DFT results

* As2BaNiTi, slab cut parallel to the (100) plane, about 12 Å thick: DFT (r2SCAN) (remark: doubtful) work function 3.80 eV
* (1 0 0)-oriented tetragonal Si2Ta2W surface [P4/mbm], 13.1 Å film: r²SCAN+SOC work function 4.53 eV
* Ta2W, (110) film, about 9 Å thick ({611} on the underlying cubic axes), with Nb for the outermost W: DFT (r2SCAN) work function 3.48 eV
* (11-20)-oriented hexagonal Co2NiRu surface [P-6m2], 7.7 Å film: DFT-PBEsol work function 4.55 eV
* (0 1 0)-oriented orthorhombic GaYZr2 surface [Cmcm], 10.3 Å film: hybrid DFT (HSE06) work function 3.08 eV
* (0 1 0)-oriented monoclinic La6PtSe5 surface [C2/m], 19.1 Å film: DFT (r2SCAN) work function 2.50 eV
* (1 0 0)-oriented tetragonal Si2TaZr2 surface [P4/mbm], 6.8 Å film: hybrid DFT (HSE06) work function 3.68 eV
* (11-20)-oriented rhombohedral Ru4Ti3Zn surface [R-3m], 8.6 Å film: hybrid DFT (HSE06) work function 4.58 eV
* (0 0 1)-oriented scheelite-type AsNdO4 surface, 8.6 Å film: DFT-PBEsol work function 5.56 eV
* (1 1 0)-oriented tetragonal Hf3NiRu2 surface [P4/mmm], 11.3 Å film: DFT (r2SCAN) work function 4.33 eV
* (10-11)-oriented trigonal Cl6Cr2In surface [P-31m], 12.7 Å film: r²SCAN+rVV10 work function 4.95 eV
* (1 1 0)-oriented tetragonal AlTaTiW surface [P4mm], 9.2 Å film: MS-PBEl work function 4.74 eV
* (1 1 0)-oriented cubic CoSc surface [Pm-3m], 8.7 Å film: DFT (LDA) (remark: doubtful) work function 4.27 eV
* Fe4Co3, (001) film, about 10 Å thick ({100} on the underlying cubic axes), with Ru for the outermost Fe: hybrid DFT (HSE06) (remark: doubtful) work function 4.12 eV
* AgNbS4Ta, 2D slab: optB86b-vdW (remark: doubtful) work function 5.90 eV
* YHfIr2 [P4/mmm], (110) surface, 4.5 Å film: DFT (LDA) work function 3.96 eV
* Cs2TaBr6 [P-3m1], (0001) surface, 6.3 Å film: hybrid DFT (HSE06) work function 3.34 eV
* Ca3InO [P63/mmc], (11-20) surface, 13.7 Å film: DFT (r2SCAN) work function 3.36 eV
* Nb3V4Sn2 [P-3m1], (11-20) surface, 9.0 Å film: DFT (r2SCAN) work function 4.26 eV
* IrAg2CuAl4 [P3m1], (11-20) surface, 4.2 Å film: hybrid DFT (HSE06) work function 4.48 eV
* tetragonal CoMnS2 [P-4m2], 2D slab, 3 layers: rev-vdW-DF2 work function 5.09 eV
* (1 1 0)-oriented tetragonal Cr4FeNb5 surface [P4/mmm], 4.3 Å film: DFT-PBEsol work function 4.41 eV
* (0 1 0)-oriented orthorhombic AsNiS surface [Pca21], 11.2 Å film: r²SCAN+rVV10 work function 5.05 eV
* (1 1 0)-oriented cubic Al2CuPd surface [Fm-3m], 12.7 Å film: DFT-PBEsol work function 4.76 eV
* Pd5Sn [Cmmm], (100) surface, 8.0 Å film: hybrid DFT (HSE06) work function 4.81 eV
* (1 1 0)-oriented tetragonal Au2V3 surface [I4/mmm], 8.6 Å film: DFT (r2SCAN) work function 4.67 eV
* (10-10)-oriented hexagonal FeSn2Y6 surface [P-62m], 20.9 Å film: vdW-DF2 work function 2.82 eV
* (1 0 1)-oriented tetragonal CrMo4Nb surface [P4/mmm], 11.8 Å film: DFT (r2SCAN) work function 3.79 eV
* (0 0 1)-oriented orthorhombic AsGeY2 surface [Cmcm], 7.9 Å film: mBEEF work function 3.37 eV
* (0 0 1)-oriented orthorhombic AuGa6Ru5 surface [Immm], 19.1 Å film: optB88-vdW work function 4.79 eV
* (1 0 0)-oriented monoclinic As3TaW surface [C2/m], 22.1 Å film: r²SCAN+SOC work function 4.94 eV
* NbInS2 [P-6m2], (11-20) surface, 9.8 Å film: HSE12s work function 4.33 eV